formula	space group	case	method	result
copper metavanadate	P-1	+1.5% biaxial strain in the (010) plane	DFT (PBE)	magnetic moment 0.11 μB per atom
TaVCSi	R3m	+2% uniaxial strain along [0001]	PET-MAD-S 1.6 (machine-learned potential)	energy relative to the unstrained cell 3.778 meV/atom; uniaxial stress, positive in tension 4.365 GPa
NiAs-type MoN	P63/mmc	+2.25% shear strain between [11-20] and [0001]	PET-OMat-S (machine-learned potential)	energy relative to the unstrained cell 4.559 meV/atom; shear stress 6.293 GPa
HfSi3O8	P2	-1.5% biaxial strain in the (001) plane	DFT (PBE)	electron effective mass 0.90 electron masses